CCSD(T)//PBE0-D3(BJ) run on gas-phase reaction HfCl4(AsH3) → HfCl4 + AsH3 (remark: not checked against measurements) finished: bond dissociation enthalpy (BDE) at 298 K = 27.4 kJ/mol
r²SCAN-D4//PBE0-D3(BJ) run on the gas-phase reaction Si(vinyl)(OMe)3 → Si(OMe)3 + vinyl (remark: not checked against measurements) finished: bond dissociation enthalpy (BDE) at 298 K = 402.2 kJ/mol
ωB97M-V//PBE0-D3(BJ) run on gas-phase reaction Hf(NMe2)3(OtBu) → Hf(NMe2)2(OtBu) + NMe2 (remark: not checked against measurements) finished: bond dissociation enthalpy (BDE) at 298 K = 391.3 kJ/mol, Gibbs free energy change of the reaction at 298 K and 1 bar = 334 kJ/mol, Gibbs free energy change of the reaction at 500 K and 1 bar = 294 kJ/mol, Gibbs free energy change of the reaction at 700 K and 1 bar = 255 kJ/mol
ωB97M(2)//PBE0-D3(BJ) run on the gas-phase reaction InCl2Br → InCl2 + Br (remark: not checked against measurements) finished: bond dissociation enthalpy (BDE) at 298 K = 313.2 kJ/mol
r²SCAN-D4//PBE0-D3(BJ) run on gas-phase reaction VO(OMe)3 → VO(OMe)2 + OMe (remark: not checked against measurements) finished: bond dissociation enthalpy (BDE) at 298 K = 369.2 kJ/mol
ωB97M-V//PBE0-D3(BJ) run on the gas-phase reaction Ge(NH2)2(NMe2)2 → Ge(NH2)2(NMe2) + NMe2 (remark: not checked against measurements) finished: bond dissociation enthalpy (BDE) at 298 K = 306.4 kJ/mol, Gibbs free energy change of the reaction at 298 K and 1 bar = 245 kJ/mol, Gibbs free energy change of the reaction at 500 K and 1 bar = 202 kJ/mol, Gibbs free energy change of the reaction at 700 K and 1 bar = 161 kJ/mol
r²SCAN-D4//PBE0-D3(BJ) run on gas-phase reaction BiH2(OEt) → BiH2 + OEt (remark: not checked against measurements) finished: bond dissociation enthalpy (BDE) at 298 K = 213.6 kJ/mol
ωB97M(2)//PBE0-D3(BJ) run on gas-phase reaction HfCl3(OH) → HfCl3 + OH (remark: not checked against measurements) finished: bond dissociation enthalpy (BDE) at 298 K = 555.9 kJ/mol
ωB97M-V//PBE0-D3(BJ) run on gas-phase reaction BCl3(NH3) → BCl3 + NH3 (remark: this method missed its lab check) finished: bond dissociation enthalpy (BDE) at 298 K = 100.4 kJ/mol, Gibbs free energy change of the reaction at 298 K and 1 bar = 55 kJ/mol, Gibbs free energy change of the reaction at 500 K and 1 bar = 25 kJ/mol, Gibbs free energy change of the reaction at 700 K and 1 bar = -5 kJ/mol
r²SCAN-D4//PBE0-D3(BJ) run on gas-phase reaction Ti(MeCp)(NEt2)3 → Ti(MeCp)(NEt2)2 + NEt2 (remark: not checked against measurements) finished: bond dissociation enthalpy (BDE) at 298 K = 255.9 kJ/mol
ωB97M-V//PBE0-D3(BJ) run on gas-phase reaction SiMe3(Me-amd) → SiMe2(Me-amd) + Me, Me-amd: N,N'-dimethylacetamidinato finished: bond dissociation enthalpy (BDE) at 298 K = 354.1 kJ/mol, Gibbs free energy change of the reaction at 298 K and 1 bar = 307 kJ/mol, Gibbs free energy change of the reaction at 500 K and 1 bar = 272 kJ/mol, Gibbs free energy change of the reaction at 700 K and 1 bar = 238 kJ/mol
ωB97M(2)//PBE0-D3(BJ) run on gas-phase reaction LuI3 → LuI2 + I (remark: not checked against measurements) finished: bond dissociation enthalpy (BDE) at 298 K = 359.7 kJ/mol
r²SCAN-D4//PBE0-D3(BJ) run on gas-phase reaction Mo(iPr-amd)3 → Mo(iPr-amd)2 + iPr-amd, iPr-amd: N,N'-diisopropylacetamidinato (remark: not checked against measurements) finished: bond dissociation enthalpy (BDE) at 298 K = 364.0 kJ/mol
ωB97M(2)//PBE0-D3(BJ) run on gas-phase reaction AlMe2Ph → AlMe2 + Ph (remark: not checked against measurements) finished: bond dissociation enthalpy (BDE) at 298 K = 401.1 kJ/mol
r²SCAN-D4//PBE0-D3(BJ) run on gas-phase reaction S(NMe2) → S + NMe2 (remark: not checked against measurements) finished: bond dissociation enthalpy (BDE) at 298 K = 309.4 kJ/mol
CCSD(T)//PBE0-D3(BJ) run on gas-phase reaction Sb(OSiMe3)3 → Sb(OSiMe3)2 + OSiMe3 (remark: not checked against measurements) finished: bond dissociation enthalpy (BDE) at 298 K = 409.7 kJ/mol
PBE0-D3(BJ) run on gas-phase reaction TeMe(NHMe) → TeMe + NHMe (remark: not checked against measurements; spin-orbit coupling is treated only roughly) finished: bond dissociation enthalpy (BDE) at 298 K = 185.7 kJ/mol, reaction entropy at 298 K and 1 bar = 158 J/(mol K)
PBE0-D3(BJ) run on gas-phase reaction WMeCl5 → WCl5 + Me (remark: spin-orbit coupling is treated only roughly) finished: bond dissociation enthalpy (BDE) at 298 K = 96.0 kJ/mol, reaction entropy at 298 K and 1 bar = 153 J/(mol K)
CCSD(T)//PBE0-D3(BJ) run on gas-phase reaction InMe2Cl → InMe2 + Cl (remark: not checked against measurements) finished: bond dissociation enthalpy (BDE) at 298 K = 417.0 kJ/mol
PBE0-D3(BJ) run on the gas-phase reaction Cu(hfac)(OH2) → Cu(hfac) + H2O, hfac: hexafluoroacetylacetonato (remark: this method missed its lab check) finished: bond dissociation enthalpy (BDE) at 298 K = 80.6 kJ/mol, reaction entropy at 298 K and 1 bar = 123 J/(mol K)
r²SCAN-D4//PBE0-D3(BJ) run on gas-phase reaction Ag(mmp) → Ag + mmp, mmp: 1-methoxy-2-methyl-2-propoxo (remark: not checked against measurements) finished: bond dissociation enthalpy (BDE) at 298 K = 188.6 kJ/mol
r²SCAN-D4//PBE0-D3(BJ) run on gas-phase reaction ReCl(CO)5 → Re(CO)5 + Cl finished: bond dissociation enthalpy (BDE) at 298 K = 342.1 kJ/mol
CCSD(T)//PBE0-D3(BJ) run on the gas-phase reaction PbCl2 → PbCl + Cl (remark: spin-orbit coupling is treated only roughly) finished: bond dissociation enthalpy (BDE) at 298 K = 319.2 kJ/mol
ωB97M-V//PBE0-D3(BJ) run on the gas-phase reaction Si(NEt2)(OMe)3 → Si(OMe)3 + NEt2 (remark: not checked against measurements) finished: bond dissociation enthalpy (BDE) at 298 K = 431.6 kJ/mol, Gibbs free energy change of the reaction at 298 K and 1 bar = 371 kJ/mol, Gibbs free energy change of the reaction at 500 K and 1 bar = 329 kJ/mol, Gibbs free energy change of the reaction at 700 K and 1 bar = 288 kJ/mol